First-principles data

Task: estimate the transition-state theory on optB88-vdW//r2SCAN+rVV10 (no better than guessing on published processes) result for the initial uptake of tricarbonyl(trimethylenemethane)ruthenium after the inhibitor (dimethylamino)trimethylsilane (100 Pa; a layer with a one-molecule gap in each cell wherever it stays) on Si0.5Ge0.5(100)-(2×1), with one H on each dimer atom versus amorphous SiO2 with 4.1 OH per nm² (precursor at 10 Pa) (remark: r2SCAN+rVV10 missed its lab check on sticking probabilities; first steps on ideal surfaces, not a film's selectivity; one patch of a glass that a learned potential made; the limits are for a further step that takes 1 s or no time; the reference surface relaxed to a lower form; the slab has a lower form; this approach missed its lab check on selectivity; uptake on H-terminated SiGe is rough; uptake on SiO2 is rough).
Answer: lower limit of log10 of the uptake rate on H-terminated SiGe over that on SiO2 (250 °C) -0.1 and upper limit of log10 of the uptake rate on H-terminated SiGe over that on SiO2 (250 °C) 2.0